Simulation summary

compound	space group	system	functional	remark	result
Cl6 Nb1 V1	Fm-3m	-	LDA+U	-	net magnetic moment μ 0.25 Bohr magnetons per atom
AuSbO2	P63/mmc	-	HSE06	doubtful: it includes the strain energy of another functional's geometry	heat of formation -0.51 eV atom⁻¹
Co2 Cu1 O4 Pd1	P2/m	-	r2SCAN	-	Pd-site bond length averaged over the 2 nearest neighbours 1.973 Å
CoNi2Zn	P4mm	-	r2SCAN	-	electronic density of states near the Fermi level (within about 0.2 eV) 0.697 states/eV per atom; avg. Fermi velocity v_F 3.283 10⁵ m/s; spin polarisation in the vicinity of the Fermi level -53.10 %; maximum site-projected spin moment 1.827 μ_B
Hf4 S5 Se5 Ti1	P3m1	biaxial ε_∥ = -1%, (0001) plane	r²SCANh	doubtful: the run may have ended in a false, metastable or unconverged electronic or spin state	calculated minimum vertical band gap 0.877 eV
Li2 Mg1 S4 Ti1	I-42m	-	r2SCAN	without LO-TO splitting	highest phonon wavenumber at q = 0 (without LO–TO splitting) 439 1/cm
H7 Rb3 Si1	P4/mbm	-	PET-MAD-S 1.6 (machine-learned potential)	-	G_H 8.60 GPa; Young's modulus E in the Hill approximation 22.21 GPa; elastic stiffness c11 25.84 GPa; elastic stiffness c12 16.85 GPa; elastic stiffness c13 7.72 GPa; elastic stiffness c33 43.44 GPa
Fe5 Sc4 Zr1	P4/mmm	-	HSEsol	-	net magnetic moment μ 0.92 Bohr magnetons per atom
As3 Cs1 Cu2 Mg2	Pmmm	under an applied pressure of 1 GPa	HSE06	-	calculated E_g 0.00 eV
S1 Sb2 Te2	P2/m	ε_[010] = -1%, uniaxial	r²SCAN+D3(BJ)	-	V/N 29.9 Å³ per atom
Ag1 H4 Li3 Se4	P2	at the lattice parameters of NaLi3H4Se4	HSE06	-	average nearest-neighbour interatomic distance 1.874 Å; Ag-site bond length averaged over the 14 nearest neighbours 3.177 Å
Ge1 Sb1 Te2 Zr2	P-4m2	-	rSCAN	doubtful: it includes the strain energy of another functional's geometry	heat of formation -0.82 eV atom⁻¹
Ge4 Ru3 W1	R3	-	PET-OMat-S (machine-learned potential)	-	bulk modulus 176 GPa
Cu3 Ir1 Sc4	P4/mmm	-	r2SCAN	-	a-axis lattice constant 3.208 Å; c lattice constant 13.09 Å; density ρ 6.935 g/cm³; average nearest-neighbour interatomic distance 2.790 Å
Al3 Co1 Ir1 Ni1 Zr3	P-6	-	SevenNet-0 (machine-learned potential)	-	G_H 16.61 GPa; Young's modulus E in the Hill approximation 47.80 GPa; elastic stiffness c11 150.7 GPa; elastic stiffness c12 121.1 GPa; elastic stiffness c13 125.1 GPa; elastic stiffness c33 131.1 GPa
Fr8HfZrTe8	Amm2	-	HSE06	-	a-axis lattice constant 11.16 Å; b-axis lattice constant 11.21 Å; c lattice constant 15.61 Å; density ρ 5.229 g/cm³; average nearest-neighbour interatomic distance 3.287 Å